Calculations on Mn substituting for Al (Mn_Al) in monoclinic AlNbO4 (substituted fraction x = 1/6) with PBEsol+DMFT yield a largest screened d-shell local moment in the paramagnetic phase of 3.863 Bohr magnetons and a maximum equal-time d-shell moment of 3.947 Bohr magnetons.
Calculations on a (110) slab of Ti3S [Cmcm] (9.4-Å-thick slab) with PBEsol+DMFT yield a largest screened d-shell local moment in the paramagnetic phase of 0.289 Bohr magnetons, a maximum equal-time d-shell moment of 1.700 Bohr magnetons and a mass enhancement m*/m of 1.264.
Calculations on TiAu2 [I4/mmm] with PBEsol+DMFT yield a largest screened d-shell local moment in the paramagnetic phase of 0.420 Bohr magnetons and a maximum equal-time d-shell moment of 1.685 Bohr magnetons.
Calculations on Mn substituting for Cu (Mn_Cu) in NbMo4Pt2Cu [P-4m2] (substituted fraction x = 1/4) with PBEsol+DMFT yield a largest screened d-shell local moment in the paramagnetic phase of 2.771 Bohr magnetons and a maximum equal-time d-shell moment of 3.128 Bohr magnetons.
With PBEsol+DMFT, we obtain for a neutral Ti-on-Al antisite defect (Ti_Al) (next to 8 Mn and 6 Ti) in Ti2Mn4Al3 [P-3m1] (36-atom simulation cell) a largest screened d-shell local moment in the paramagnetic phase of 1.029 Bohr magnetons and a maximum equal-time d-shell moment of 2.147 Bohr magnetons.
With PBEsol+DMFT, we obtain for a (100) slab of LuFe2Si2 [I4/mmm] (3.9-Å-thick slab) a largest screened d-shell local moment in the paramagnetic phase of 1.124 Bohr magnetons, a maximum equal-time d-shell moment of 1.990 Bohr magnetons and a mass enhancement m*/m of 2.606.
Calculations on a thin film exposing the (010) face of TaMoSi (film thickness ca. 12 Å, Miller indices {100} in the underlying tetragonal lattice, Ti substitution at the outermost Ta positions) with PBEsol+DMFT yield a largest screened d-shell local moment in the paramagnetic phase of 0.412 Bohr magnetons, a maximum equal-time d-shell moment of 1.847 Bohr magnetons and a mass enhancement m*/m of 1.189.
With PBEsol+DMFT, we obtain for Pb substituting for Nb (Pb_Nb) in NbO [Pm-3m] (substituted fraction x = 1/12) a largest screened d-shell local moment in the paramagnetic phase of 0.122 Bohr magnetons and a maximum equal-time d-shell moment of 1.594 Bohr magnetons.
With PBEsol+DMFT, we obtain for a (100) film of TaWO4 (about 8 Å thick ({001} on the underlying tetragonal axes), with Nb for the outermost Ta) a largest screened d-shell local moment in the paramagnetic phase of 0.114 Bohr magnetons, a maximum equal-time d-shell moment of 1.382 Bohr magnetons and a mass enhancement m*/m of 1.012.
With PBEsol+DMFT, we obtain for a (100) slab of CoPtNi2 [I4/mmm] (5.4-Å-thick slab) a largest screened d-shell local moment in the paramagnetic phase of 1.850 Bohr magnetons and a maximum equal-time d-shell moment of 1.959 Bohr magnetons.
With PBEsol+DMFT, we obtain for a (110) slab of NbRuCu [I4mm] (6.8-Å-thick slab) a largest screened d-shell local moment in the paramagnetic phase of 0.192 Bohr magnetons, a maximum equal-time d-shell moment of 1.769 Bohr magnetons and a mass enhancement m*/m of 1.145.
Calculations on MgHfTiAg [Cmm2] with PBEsol+DMFT yield a largest screened d-shell local moment in the paramagnetic phase of 0.161 Bohr magnetons, a maximum equal-time d-shell moment of 1.683 Bohr magnetons and a mass enhancement m*/m of 1.117.
Calculations on Cl substituting for F (Cl_F) (next to 1 Mg and 2 Mn) in MgMnF4 [P21/c] (substituted fraction x = 1/24) with PBEsol+DMFT yield a largest screened d-shell local moment in the paramagnetic phase of 4.926 Bohr magnetons and a maximum equal-time d-shell moment of 4.933 Bohr magnetons.
Calculations on a (100) slab of Ba2CuN2 [I4/mmm] (8.0-Å-thick slab) with PBEsol+DMFT yield a largest screened d-shell local moment in the paramagnetic phase of 0.009 Bohr magnetons, a maximum equal-time d-shell moment of 0.394 Bohr magnetons and a mass enhancement m*/m of 1.000.
Calculations on Sb substituting for Sn (site 2 of 4) in ZrMn6AlSn5 [P-6m2] (6.67% Sb) with PBEsol+DMFT yield a largest screened d-shell local moment in the paramagnetic phase of 2.205 Bohr magnetons and a maximum equal-time d-shell moment of 2.788 Bohr magnetons.
With PBEsol+DMFT, we obtain for Ru substituting for Ir (next to 12 Ir) in Ir7Ni [Fm-3m] (1 in 28) a largest screened d-shell local moment in the paramagnetic phase of 0.336 Bohr magnetons and a maximum equal-time d-shell moment of 1.559 Bohr magnetons.
Calculations on a neutral In-on-Ti antisite defect (In_Ti) in Hf2TiInN [P4/mmm] (30-atom simulation cell) with PBEsol+DMFT yield a largest screened d-shell local moment in the paramagnetic phase of 0.378 Bohr magnetons and a maximum equal-time d-shell moment of 1.584 Bohr magnetons.
With PBEsol+DMFT, we obtain for the (110) surface of WRh [P4/mmm] (11.6 Å film) a largest screened d-shell local moment in the paramagnetic phase of 0.066 Bohr magnetons, a maximum equal-time d-shell moment of 1.275 Bohr magnetons and a mass enhancement m*/m of 1.055.
Calculations on a neutral Co-on-Fe antisite defect (Co_Fe) (site 3 of 3) in Fe3Co [I4/mmm] (32-atom simulation cell) with PBEsol+DMFT yield a largest screened d-shell local moment in the paramagnetic phase of 2.094 Bohr magnetons and a maximum equal-time d-shell moment of 2.493 Bohr magnetons.
With PBEsol+DMFT, we obtain for NbTi3O8 [Pmm2] a largest screened d-shell local moment in the paramagnetic phase of 0.142 Bohr magnetons and a maximum equal-time d-shell moment of 1.362 Bohr magnetons.
With PBEsol+DMFT, we obtain for Fe2CoNi [Pmmm] a largest screened d-shell local moment in the paramagnetic phase of 1.816 Bohr magnetons and a maximum equal-time d-shell moment of 2.379 Bohr magnetons.
Calculations on CaRh3Ge2 [P6/mmm] with PBEsol+DMFT yield a largest screened d-shell local moment in the paramagnetic phase of 0.024 Bohr magnetons, a maximum equal-time d-shell moment of 1.130 Bohr magnetons and a mass enhancement m*/m of 1.079.
With PBEsol+DMFT, we obtain for a neutral vacant Fe site (Va_Fe) in MnRuFeAl [R3m] (32-atom simulation cell) a largest screened d-shell local moment in the paramagnetic phase of 2.726 Bohr magnetons and a maximum equal-time d-shell moment of 3.100 Bohr magnetons.
With PBEsol+DMFT, we obtain for Ti substituting for In (Ti_In) in fluorite-type AuIn2 (12.5% Ti doping) a largest screened d-shell local moment in the paramagnetic phase of 0.469 Bohr magnetons and a maximum equal-time d-shell moment of 1.699 Bohr magnetons.